{"compound": "BiMnS2Br", "space_group": "C2/m", "method": "r2SCAN", "Bi 6s PDOS per atom integrated over occupied states": 1.9, "centroid of the occupied Bi 6s PDOS (E_VBM = 0) [eV]": -10.49, "Bi 6p PDOS per atom integrated over occupied states": 2.2, "Mn 3d PDOS per atom integrated over occupied states": 5.3, "centroid of the occupied Mn 3d PDOS (E_VBM = 0) [eV]": -2.73, "S 3p PDOS per atom integrated over occupied states": 4.8}
{"compound": "gadolinium copper germanide (GdCu2Ge2)", "space_group": "I4/mmm", "method": "r2SCAN", "Gd 5d PDOS per atom integrated over occupied states": 2.3, "Gd 5d-band center vs. EF (occupied states) [eV]": -2.91, "Gd 4f PDOS per atom integrated over occupied states": 7.1, "Gd 4f-band center vs. EF (occupied states) [eV]": -5.56, "Cu 3d PDOS per atom integrated over occupied states": 9.7, "Cu 3d-band center vs. EF (occupied states) [eV]": -3.60}
{"compound": "sodium indium germanide (NaInGe)", "space_group": "F-43m", "method": "r2SCAN", "Ge 4p PDOS per atom integrated over occupied states": 3.2, "Ge 4p-band center vs. EF (occupied states) [eV]": -2.52}
{"compound": "Y-Ni-Ga-Al compound YNiGaAl3", "space_group": "Cmcm", "method": "r2SCAN", "Y 4d PDOS per atom integrated over occupied states": 2.3, "Y 4d-band center vs. EF (occupied states) [eV]": -2.58, "Ni 3d PDOS per atom integrated over occupied states": 8.9, "Ni 3d-band center vs. EF (occupied states) [eV]": -2.69, "Ga 4s PDOS per atom integrated over occupied states": 1.1, "Ga 4s-band center vs. EF (occupied states) [eV]": -6.25}
{"compound": "Pa-Zr compound Pa5Zr", "space_group": "C2/m", "method": "r2SCAN", "Pa 6d PDOS per atom integrated over occupied states": 2.9, "Pa 6d-band center vs. EF (occupied states) [eV]": -1.89, "Pa 5f PDOS per atom integrated over occupied states": 1.6, "Pa 5f-band center vs. EF (occupied states) [eV]": -0.94, "Zr 4d PDOS per atom integrated over occupied states": 2.8, "Zr 4d-band center vs. EF (occupied states) [eV]": -1.32}
{"compound": "K2ThBr4Cl2", "space_group": "C2/m", "method": "r²SCAN+rVV10", "K 3p PDOS per atom integrated over occupied states": 6.0, "centroid of the occupied K 3p PDOS (E_VBM = 0) [eV]": -11.98, "Th 6d PDOS per atom integrated over occupied states": 2.2, "Th 5f PDOS per atom integrated over occupied states": 0.7, "centroid of the occupied Th 5f PDOS (E_VBM = 0) [eV]": -0.83, "Br 4p PDOS per atom integrated over occupied states": 5.4}
{"compound": "Zr-Ti-Fe compound ZrTi5Fe6", "space_group": "Cmmm", "method": "r2SCAN", "Zr 4d PDOS per atom integrated over occupied states": 3.3, "Zr 4d-band center vs. EF (occupied states) [eV]": -2.87, "Ti 3d PDOS per atom integrated over occupied states": 2.9, "Ti 3d-band center vs. EF (occupied states) [eV]": -2.45, "Fe 3d PDOS per atom integrated over occupied states": 7.0, "Fe 3d-band center vs. EF (occupied states) [eV]": -2.07}
{"compound": "C6H2NF5", "space_group": "Cc", "method": "r²SCAN+rVV10", "C 2p PDOS per atom integrated over occupied states": 2.3, "centroid of the occupied C 2p PDOS (E_VBM = 0) [eV]": -6.40, "H 1s PDOS per atom integrated over occupied states": 0.5, "centroid of the occupied H 1s PDOS (E_VBM = 0) [eV]": -7.91, "N 2p PDOS per atom integrated over occupied states": 4.1, "centroid of the occupied N 2p PDOS (E_VBM = 0) [eV]": -5.72}